First-principles data

According to r2SCAN, Ni on Si's site in 4H-SiC (P63mc) (4H polytype, hexagonal (h) Si site, charge -1, 3 unpaired electrons) has an on-site force constant of Ni along the softest direction of 14.7 eV/Å², an on-site IFC of Ni (intermediate axis) of 14.9 eV/Å² and an on-site spring constant k_max of nickel in the direction of greatest stiffness of 14.9 eV/Å².
According to r2SCAN, the Ni(i) defect in wurtzite AlN (P63mc, no. 186) (charge state q = 0) has an on-site force constant of Ni along the softest direction of 11.4 eV/Å², an on-site IFC of Ni (intermediate axis) of 16.4 eV/Å² and an on-site spring constant k_max of nickel in the direction of greatest stiffness of 16.4 eV/Å².
At the HSE06 level, the Ni(Al) defect in alpha-Al2O3 (R-3c, no. 167) (-1 charge state with 2 unpaired e⁻) shows an on-site force constant of Ni along the softest direction of 16.2 eV/Å², an on-site IFC of Ni (intermediate axis) of 19.5 eV/Å² and an on-site spring constant k_max of nickel in the direction of greatest stiffness of 19.5 eV/Å².